DFT results

r2SCAN+rVV10 run on one Cu adatom on strained Ru(0001) (ε_xx = ε_yy = +1.5%) finished: nearest-neighbour distance to Ru at the preferred adsorption site = 2.49 Å, adsorption height at the most stable site, measured from the clean surface's topmost atom = 1.88 Å, net Bader charge at the lowest-energy adsorption site = 0.05 e, absolute value of the Hirshfeld-projected spin moment on the adatom, most stable site = 0.00 μB
r2SCAN+rVV10 run on Mo monomer on a monolayer of Ru strained pseudomorphically to Ir(111) (remark: the program warned about an electronic state; the added element's arrangement is assumed) finished: d_TS(ad–Ru), shortest, lowest-barrier hop = 2.25 Å, transition-state height above the clean surface's topmost atom, for the lowest-barrier hop = 1.71 Å, Bader charge at the saddle point for the most favorable hop = 0.52 e, absolute Hirshfeld spin moment of the adatom at the saddle point of the easiest hop = 0.00 μB
DFT (PBEsol) run on isolated Mo adatom on Cu(100) whose top layer contains Ru at a fraction of 1/4 (remark: the added element's arrangement is assumed) finished: d_TS(ad–Ru), shortest, lowest-barrier hop = 2.20 Å, transition-state height above the clean surface's topmost atom, for the lowest-barrier hop = 1.35 Å, Bader charge at the saddle point for the most favorable hop = 0.49 e, absolute Hirshfeld spin moment of the adatom at the saddle point of the easiest hop = 0.71 μB
rev-vdW-DF2 run on Cu/RuAl(110) (single adatom, bare surface) finished: d_TS(ad–Ru), shortest, lowest-barrier hop = 2.41 Å, transition-state height above the clean surface's topmost atom, for the lowest-barrier hop = 1.94 Å, Bader charge at the saddle point for the most favorable hop = -0.25 e, absolute Hirshfeld spin moment of the adatom at the saddle point of the easiest hop = 0.00 μB
DFT (PBEsol) run on lone Rh adatom on an Ru-doped Rh(111) surface (1/4 of top-layer sites substituted) (remark: the added element's arrangement is assumed) finished: nearest-neighbour distance to Ru at the preferred adsorption site = 2.33 Å, adsorption height at the most stable site, measured from the clean surface's topmost atom = 1.79 Å, net Bader charge at the lowest-energy adsorption site = -0.03 e, absolute value of the Hirshfeld-projected spin moment on the adatom, most stable site = 0.00 μB
r2SCAN+rVV10 run on one Ru adatom on pseudomorphic 2 ML Ru/Pt(111) (remark: the added element's arrangement is assumed) finished: nearest-neighbour distance to Ru at the preferred adsorption site = 2.37 Å, adsorption height at the most stable site, measured from the clean surface's topmost atom = 1.57 Å, net Bader charge at the lowest-energy adsorption site = -0.09 e, absolute value of the Hirshfeld-projected spin moment on the adatom, most stable site = 0.30 μB, relative energy of the hcp site with respect to the fcc site = -0.440 eV
r2SCAN+rVV10 run on isolated Cu adatom on Ta(110) whose top layer contains Ru at a fraction of 1/4 (remark: the added element's arrangement is assumed) finished: nearest-neighbour distance to Ru at the preferred adsorption site = 2.49 Å, adsorption height at the most stable site, measured from the clean surface's topmost atom = 1.74 Å, net Bader charge at the lowest-energy adsorption site = -0.34 e, absolute value of the Hirshfeld-projected spin moment on the adatom, most stable site = 0.00 μB
r2SCAN+rVV10 run on isolated Cu adatom on Mo(110) whose top layer contains Ru at a fraction of 1/4 (remark: the added element's arrangement is assumed) finished: nearest-neighbour distance to Ru at the preferred adsorption site = 2.45 Å, adsorption height at the most stable site, measured from the clean surface's topmost atom = 1.75 Å, net Bader charge at the lowest-energy adsorption site = -0.21 e, absolute value of the Hirshfeld-projected spin moment on the adatom, most stable site = 0.00 μB